{"formula": "Al2As4Ga3P", "sg": "R3m, #160", "case": "-2.4% strain applied along the [11-20] axis", "xc": "HSE06", "unit-cell parameter a [angstrom]": 3.985, "lattice parameter c [angstrom]": 49.04, "density ρ [g/cc]": 4.457, "mean distance to the closest neighbouring atom [angstrom]": 2.414, "minimum first-shell coordination distance d_min of Al [angstrom]": 2.429, "longest Al–X distance (X = first-shell neighbor) [angstrom]": 2.460}
{"formula": "In2GaBi3", "sg": "I-4m2", "xc": "HSE06", "remark": "doubtful: it includes the strain energy of another functional's geometry", "E_f [eV/atom]": -0.05}
{"formula": "CuNiZn", "sg": "Imma, #74", "xc": "PET-OMat-S (machine-learned potential)", "arithmetic mean of the Voigt and Reuss shear moduli [GPa]": 41.83, "isotropic Young's modulus in the Voigt–Reuss–Hill (VRH) scheme [GPa]": 113.2, "Poisson's ratio (Voigt–Reuss–Hill average)": 0.353, "vL (polycrystal) [km/s]": 4.756, "aggregate shear-wave velocity VS [km/s]": 2.269, "elastic-constant Debye temperature TD [K]": 325.0}
{"formula": "AsCl6KMg", "sg": "P312, #149", "xc": "PET-MAD-S 1.6 (machine-learned potential)", "arithmetic mean of the Voigt and Reuss shear moduli [GPa]": 9.04, "isotropic Young's modulus in the Voigt–Reuss–Hill (VRH) scheme [GPa]": 23.36, "elastic tensor component C11 [GPa]": 42.83, "elastic tensor component C12 [GPa]": 19.94, "elastic tensor component C13 [GPa]": 12.18, "elastic tensor component C33 [GPa]": 17.28}
{"formula": "Al10TaW", "sg": "P312, #149", "xc": "r²SCAN", "electronic DOS in a window of about ±0.4 eV centered on the Fermi energy [states/eV per atom]": 0.349}
{"formula": "PdSb2Zn", "sg": "P-3m1, #164", "xc": "r²SCAN", "density ρ [g/cc]": 8.000, "mean distance to the closest neighbouring atom [angstrom]": 2.693, "unit-cell parameter a [angstrom]": 4.374, "lattice parameter c [angstrom]": 5.203, "mean bond length between the Zn site and its 8 nearest neighbours [angstrom]": 2.827}
{"formula": "As2Cd2CsRb", "sg": "P4mm, #99", "xc": "PBEsol", "remark": "without LO-TO splitting", "highest-frequency Γ mode without LO–TO splitting [cm⁻¹]": 170}
{"formula": "AlGaNP", "sg": "P3m1, #156", "xc": "r²SCAN", "lowest optical phonon frequency at Γ (imaginary shown as negative) [cm⁻¹]": 73.66}